| Formula | Space group | System | Method | Remark | ΔE_sub [eV] |
|---|---|---|---|---|---|
| Ti2Nb2CN3 | Pmmm | Sn substituting for Ti (next to 6 N), 1 in 8 | LDA | doubtful: it includes the strain energy of another functional's geometry | 6.49 |
| alpha-Ta2C | P-3m1 | B substituting for C, 1 in 9 | PET-OMAD-S (machine-learned potential) | - | 0.58 |
| face-centered cubic Ru | - | substitutional iridium, 1 in 27 | PBEsol | - | -0.31 |
| 15R-SiC | R3m | phosphorus substitutional on silicon (site 4 of 5), 1 in 20 | PBE | - | 1.80 |
| Al5As4Sb | I-4 | Te substituting for Sb, 1 in 4 | PBE | - | 0.52 |
| Co9S8 | I4/mmm | iodine substitutional on sulfur (4-fold site), 1 in 16 | LDA | doubtful: it includes the strain energy of another functional's geometry | 2.50 |
| IrCo3GeSi3 | R3 | copper substitutional on iridium, 1 in 4 | SevenNet-l3i5 (machine-learned potential) | - | 1.33 |
| CsMn2P2 | I4/mmm | potassium substitutional on cesium, 1 in 5 | SevenNet-0 (machine-learned potential) | - | 0.02 |
| SbVSe4 | P-6m2 | tungsten substitutional on vanadium, 1 in 4 | SevenNet-0 (machine-learned potential) | doubtful: it includes the strain energy of another functional's geometry | 0.28 |
| TaCuS2 | P63mc | Zr substituting for Ta, 1 in 8 | revPBE | doubtful: it includes the strain energy of another functional's geometry | -1.32 |
| Al2SeS | P-6m2 | Zn substituting for Al (next to 1 Al and 3 S), 1 in 16 | LDA | doubtful: it includes the strain energy of another functional's geometry | 1.10 |
| SnC3O8 | C2 | germanium substitutional on carbon (site 2 of 2), 1 in 6 | vdW-DF2 | doubtful: it includes the strain energy of another functional's geometry | -2.51 |
| Al6Te2SSe3 | - | arsenic substitutional on selenium (site 2 of 2) in a sheet, 1 in 9 | SevenNet-l3i5 (machine-learned potential) | - | 1.24 |
| SnSiGe2 | R3m | boron substitutional on silicon, 1 in 7 | PBEsol | doubtful: it includes the strain energy of another functional's geometry | 0.94 |
| Mg3ZnO4 | Pmm2 | fluorine substitutional on oxygen (site 4 of 4), 1 in 16 | PBEsol | - | 0.74 |
| Sn2GeSTe2 | P3m1 | antimony substitutional on germanium, 1 in 4 | PET-OMAD-S (machine-learned potential) | - | 0.19 |
| MoRe3S4Te4 | R3m | Bi substituting for Te (next to 3 Re), 1 in 8 | PBE | - | 0.68 |
| InAlO2 | P6_3/mmc | platinum substitutional on indium, 1 in 8 | SevenNet-l3i5 (machine-learned potential) | - | -0.03 |
| delafossite CuInO2 | R-3m | cobalt substitutional on indium, 1 in 7 | PBE | - | 2.26 |
| Cd8Zn3HgS2Se10 | P1 | antimony substitutional on selenium (site 4 of 10), 1 in 10 | PBE | - | 1.91 |
| Ge3Si3N8 | R-3m | aluminum substitutional on germanium, 1 in 6 | PBE | - | -1.69 |
| IrCuAl4 | I422 | gallium substitutional on aluminum, 1 in 16 | PBEsol | - | 0.28 |
| MoSSe | P-6m2 | chlorine substitutional on sulfur, 1 in 8 | PBE+D3(BJ) | - | 1.22 |
| NbW2MoS8 | P3m1 | indium substitutional on tungsten (site 1 of 2), 1 in 6 | vdW-DF-C09 | doubtful: it includes the strain energy of another functional's geometry | 4.67 |
| LuAu2In | Fm-3m | Cd substituting for In, 1 in 8 | WC | doubtful: it includes the strain energy of another functional's geometry | 0.09 |
| KNaSe | F-43m | arsenic substitutional on selenium, 1 in 8 | revPBE+D3(BJ) | doubtful: it includes the strain energy of another functional's geometry | 3.15 |
| rock-salt NiO | - | fluorine substitutional on oxygen, 1 in 16 | PBEsol | doubtful: the cells may be in different spin or electronic states, so their differences needn't come from the stated change | -0.05 |
| HfZrO4 | P-4m2 | copper substitutional on zirconium, 1 in 4 | PBE | - | 11.68 |
| Rb2PtCl4 | P4/mmm | palladium substitutional on platinum, 1 in 4 | r²SCAN | - | -0.30 |
| WMoN2 | P6_3/mmc | carbon substitutional on nitrogen, 1 in 16 | r²SCAN | - | 0.11 |
| BeCo | Pm-3m | Cu substituting for Be, 1 in 16 | r²SCAN | - | 1.73 |
| hexagonal Rb3Sb | - | germanium substitutional on antimony, 1 in 6 | AM05 | doubtful: it includes the strain energy of another functional's geometry | 2.21 |